Calculated properties

Calculations on Cs1 F9 In1 Na1 O2 Y2 [#38] with r2SCAN+rVV10 yield a calculated band-gap energy of 4.21 eV.
With r2SCAN, we obtain for NbCoGe [Pnma] an elastic shear modulus of 107 GPa and an E of 270 GPa.
Calculations on Al2 Br4 Cl2 F4 H14 O14 Zn7 [#2] with r2SCAN+rVV10 with independent particles and HSE06's gap yield a polarization anisotropy of the absorption onset of 3.34 eV, a high-frequency dielectric constant ε_∞ in the independent-particle approximation of 3.43 and a photovoltaic efficiency limit for an absorber thickness of 500 nm of 4.1 %.
With HSE06 with spin-orbit coupling where it matters, averaged at 300 K, over all directions, we obtain for MgSi5C5 [P3m1] a HSE06 mean hole effective mass m_h* of 0.55 mₑ.
Calculations on CdGa4P4S [R3m] with r2SCAN yield a V/N of 21.1 Å^3/atom.
Calculations on Ge1 Hf1 Te1 [#129] with r2SCAN yield a 300 K resistivity of 8-nm-wide square nanowires calculated with the r²SCAN functional of 33.8 uOhm cm.
With r2SCAN, we obtain for Au1 Fe4 Pd3 [#139] a bulk modulus of 176 GPa.
With r2SCAN+rVV10, we obtain for Sb2 Te3 Zn4 [#141] a calculated density of 5.69 g cm⁻³, a cohesive energy of 2.56 eV per atom and a N(E_F) of 0.015 per eV per atom.
With r2SCAN, we obtain for Br2 Cd1 Se2 Zn2 [#115] an elastic shear modulus of 10 GPa and an E of 26 GPa.
Calculations on Zn2SnS4 [I-42m] with r2SCAN yield a calculated lowest direct bandgap of 2.18 eV.
With r2SCAN+rVV10, we obtain for CsYHf2Te6 [Cmc21] a formation enthalpy of -1.23 eV per atom.
With r2SCAN, we obtain for Be1 Pd2 S3 [#115] a V/N of 17.4 Å^3/atom.
With r2SCAN, we obtain for Al2 Li15 N2 [#156] (no spin) a calculated density of 0.86 g cm⁻³, a cohesive energy of 2.44 eV per atom and a N(E_F) of 0.367 per eV per atom.
Calculations on Ir3Ge2Te [P21/c] (no spin) with r2SCAN+rVV10 yield a calculated density of 13.86 g cm⁻³, a cohesive energy of 5.77 eV per atom and a N(E_F) of 0.333 per eV per atom.
Calculations on LaSb3Te7Se2 [C2221] (gap: HSE06, wavelength: 589, thickness: 50) with an independent-particle absorption spectrum (r2SCAN, shifted to HSE06's gap) yield a calculated energy of the absorption threshold above the fundamental gap of 0.11 eV, a 589 nm refractive index of 4.72 and a birefringence Δn at 589 nm of 0.882.
Calculations on a (110)-oriented surface of Ru1 Se1 Si1 [#31] with r2SCAN yield an ionisation energy of 5.12 eV.